DFT results

Q: What does r2SCAN give for oxygen-vacancy–hydrogen complex near the interface of an amorphous ZrO2 film on amorphous Al2O3 (z = 0.1 Å into amorphous Al2O3, with z = 0 at interface 1) (remark: one site in one model; the defect moves or rebonds away from this site; not checked against measurements)?
A: The binding energy relative to interstitial H 5.8 Å into amorphous ZrO2, bound positive, Fermi level at the amorphous ZrO2 conduction band edge is 0.05 eV.